Simulation summary

* Nb_4 cluster on the bare TiN(111) surface with Ti as the outermost layer, most stable structure located, not reacted with the substrate: RPBE (remark: the same calculation in r2SCAN+rVV10 missed its lab check; the program warned about an electronic state; the slab's magnetism may be an artefact) E<sub>b</sub>/n relative to isolated adatoms (positive = attractive) 0.75 eV, dissociation energy for loss of one atom as an isolated adatom 1.12 eV
* Ti_3 cluster on the clean AlN(10-10) surface, most stable structure located, not reacted with the substrate: rev-vdW-DF2 (remark: the same calculation in r2SCAN+rVV10 missed its lab check; the intact adatom is only metastable; its magnetic state differs between methods; the flat form isn't level) E<sub>b</sub>/n relative to isolated adatoms (positive = attractive) 0.43 eV
* a 5-atom Nb cluster on bare RuAl(110), lowest form found, unreacted with the surface: DFT-PBEsol (remark: the same calculation in r2SCAN+rVV10 missed its lab check) E<sub>b</sub>/n relative to isolated adatoms (positive = attractive) 0.00 eV, dissociation energy for loss of one atom as an isolated adatom 0.28 eV, formation energy per atom relative to the bulk metal 0.45 eV, ΔE of fission into supported clusters of size 3 and 2 0.92 eV
* Nb_6 cluster on hydroxylated α-Al<sub>2</sub>O<sub>3</sub>(0001) with 15.3 bridging OH groups per nm², most stable structure located, not reacted with the substrate: rev-vdW-DF2 (remark: the same calculation in r2SCAN+rVV10 missed its lab check; may include a change of the surface itself; rests on an intact structure that is metastable against reacting with the surface) E<sub>b</sub>/n relative to isolated adatoms (positive = attractive) 3.40 eV, dissociation energy for loss of one atom as an isolated adatom 4.16 eV, formation energy per atom relative to the bulk metal 2.46 eV, ΔE of fission into supported clusters of size 4 and 2 4.84 eV, ΔE of fission into supported clusters of size 3 and 3 5.66 eV
* Cu_2 on bare Ge(100)-p(2×2) with tilted (buckled) dimers, most stable structure located, not reacted with the substrate: DFT-PBEsol (remark: the same calculation in r2SCAN+rVV10 missed its lab check; an atom lies within the surface; the lowest form lies wholly beneath the top layer) E<sub>b</sub>/n relative to isolated adatoms (positive = attractive) -0.06 eV, dissociation energy for loss of one atom as an isolated adatom -0.11 eV
* Nb_3/(2×1)-O/W(110) (θ_O = 0.5 ML, O at 3-fold hollow sites), most stable isomer identified, with any surface reaction: r²SCAN+rVV10 (remark: this method missed its lab check; it reacts with the surface, and a lower structure may well be missing) E<sub>b</sub>/n relative to isolated adatoms (positive = attractive) 1.14 eV, formation energy per atom relative to the bulk metal 0.06 eV, cluster binding energy per atom with respect to atoms in vacuum (> 0 if bound) 6.70 eV
* cluster of 6 Bi atoms on Ir(111), most stable structure located, not reacted with the substrate: RPBE (remark: the same calculation in r2SCAN+rVV10 missed its lab check; a much lower form may have been missed; a larger cell may hold a lower, longer shape) E<sub>b</sub>/n relative to isolated adatoms (positive = attractive) -0.28 eV, dissociation energy for loss of one atom as an isolated adatom -0.65 eV, cluster binding energy per atom with respect to atoms in vacuum (> 0 if bound) 3.37 eV, ΔE of fission into supported clusters of size 4 and 2 -0.91 eV, ΔE of fission into supported clusters of size 3 and 3 -0.99 eV
* adsorbed 3-atom Al cluster on hydroxylated monoclinic-phase HfO<sub>2</sub>(-111) carrying 2.3 terminal and 2.3 bridging OH per nm², most stable structure located, not reacted with the substrate: r²SCAN+rVV10 (remark: this method missed its lab check; rests on an intact structure that is metastable against reacting with the surface) E<sub>b</sub>/n relative to isolated adatoms (positive = attractive) 0.15 eV, dissociation energy for loss of one atom as an isolated adatom 0.61 eV, formation energy per atom relative to the bulk metal 1.14 eV, cluster binding energy per atom with respect to atoms in vacuum (> 0 if bound) 2.60 eV
* cluster of 6 antimony atoms on an octahedrally coordinated (1T) SnS<sub>2</sub> monolayer, most stable structure located, not reacted with the substrate: DFT-PBEsol (remark: the same calculation in r2SCAN+rVV10 missed its lab check; a cluster changed between flat and heaped in this method; the flat form isn't level) E<sub>b</sub>/n relative to isolated adatoms (positive = attractive) 1.15 eV, dissociation energy for loss of one atom as an isolated adatom 1.23 eV, cluster binding energy per atom with respect to atoms in vacuum (> 0 if bound) 2.70 eV, ΔE of fission into supported clusters of size 4 and 2 1.35 eV, ΔE of fission into supported clusters of size 3 and 3 1.38 eV
* Fe_5 cluster on the clean GaN(10-10) surface, most stable structure located, not reacted with the substrate: DFT-PBEsol (remark: the same calculation in r2SCAN+rVV10 missed its lab check; the intact adatom is only metastable) E<sub>b</sub>/n relative to isolated adatoms (positive = attractive) 1.29 eV
* 4-atom iron nucleus on the surface of monolayer WS<sub>2</sub>, most stable structure located, not reacted with the substrate: HSE06+D3(BJ)//r²SCAN+rVV10 (remark: the same calculation in r2SCAN+rVV10 missed its lab check) E<sub>b</sub>/n relative to isolated adatoms (positive = attractive) 0.82 eV, cluster binding energy per atom with respect to atoms in vacuum (> 0 if bound) 1.60 eV
* a 4-atom Ni cluster on bare wurtzite ZnO(10-10), lowest form found, unreacted with the surface: rev-vdW-DF2 (remark: the same calculation in r2SCAN+rVV10 missed its lab check; the intact adatom is only metastable; a cluster changed between flat and heaped in this method; the flat form isn't level) E<sub>b</sub>/n relative to isolated adatoms (positive = attractive) 0.79 eV